Simulation summary

ZnSbP [P1] was studied in DFT-HSE06, where its theoretical bandgap energy equals 0.24 eV.

Within PBEsol+DMFT, GeCu2O4 [Fddd, No. 70] is found to have a theoretical bandgap energy of 3.50 eV.

BaAgCu [P-6m2] was studied in DFT (LDA), where its theoretical bandgap energy equals 0.00 eV.

Sr2Lu2AgAuS6 [Amm2] was studied in DFT-HSE06, where its theoretical bandgap energy equals 2.71 eV.

Within r2SCAN+SOC, LaAuInGa2 [Imm2, No. 44] is found to have a theoretical bandgap energy of 0.00 eV.

LaCu4In [F-43m] was studied in r2SCAN+D3(BJ) (remark: doubtful: the gap is so narrow that the bands may be crossed or inverted), where its theoretical bandgap energy equals 0.10 eV.

Sr2BiNbO6 [C2/m, No. 12] (constrained to the Ba2BiNbO6 lattice) was studied in DFT-HSE06, where its theoretical bandgap energy equals 3.16 eV.

HfTi2N2 [Immm, No. 71] (at a pressure of 7.5 GPa) was studied in DFT-r2SCAN, where its theoretical bandgap energy equals 0.00 eV.